Computed values

* amorphous ZrO₂ with a largely disordered BeHf overlayer: DFT (r2SCAN) (remark: a learned potential made the glass; this method failed its lab check) EWF 3.625 eV
* Ru(0001) on O-ended PdCoO2(0001) (delafossite structure): r2SCAN+rVV10 reversible work per unit area to separate the interface into two free surfaces 3.75 J/m², adhesion energy W_ad (capped at twice the metal's surface energy) 3.75 J/m², wetting angle 81 degrees, interfacial separation 1.99 Å
* amorphous P₀.₉Ca₀.₁O₂.₃₅/GaN interface: r2SCAN with hybrid band edges (remark: a learned potential made the glass; this method failed a lab check: barrier for electrons) conduction band offset (P₀.₉Ca₀.₁O₂.₃₅ minus GaN) 4.639 eV
* amorphous Sc0.8Zr0.2O1.6 on 4H-SiC: dielectric-dependent PBE0 (remark: a learned potential made the glass) theoretical E_g (insulator) 5.748 eV
* Ni (111) coating on Ti-terminated Ti₂AlC (0001): r2SCAN+rVV10 (remark: this method failed its lab check) reversible work per unit area to separate the interface into two free surfaces 5.26 J/m², adhesion energy W_ad (capped at twice the metal's surface energy) 4.94 J/m²
* WNi₄ on GaAs (110): DFT (r2SCAN) γ_int 0.93 J/m²
* P3₁21 BaZnO₂ (0001)/Pmc2₁ ScAlN₂ (100) [wurtzite (11-20)] heterojunction: r2SCAN+rVV10 with HSE06 band edges valence band offset (BaZnO₂ relative to ScAlN₂) -1.30 eV, conduction band offset (BaZnO₂ relative to ScAlN₂) -1.53 eV
* Pd (001) coating on YTaO₄ (010): r2SCAN+rVV10 (remark: this method failed a lab check: a work of adhesion's change between two substrates) reversible work per unit area to separate the interface into two free surfaces 0.92 J/m², adhesion energy W_ad (capped at twice the metal's surface energy) 0.92 J/m², wetting angle 124 degrees
* amorphous Sm₀.₉Sr₀.₁O₀.₈₈N₀.₃₈/GaN interface: dielectric-dependent PBE0 (remark: a learned potential made the glass; 4f levels left out) theoretical E_g (insulator) 3.139 eV
* film of P6₃/mcm Zr₅Si₃ (101̄0) on P4̄m2 InGaP₂ (112) [zincblende (110)]: r2SCAN+rVV10 shortest distance across the interface 2.60 Å, interface dipole Δ -1.05 eV
* VGe₂ on GaN (0001̄): DFT (r2SCAN) γ_int 1.75 J/m²
* SrTi₀.₂₅Ge₀.₇₅O₃–La₀.₅Y₀.₅ScO₃ heterointerface, pseudomorphic on SrTiO₃(001): a dielectric-dependent hybrid+SOC (remark: this method failed a lab check: barrier for electrons) conduction band offset (La₀.₅Y₀.₅ScO₃ relative to SrTi₀.₂₅Ge₀.₇₅O₃) 2.231 eV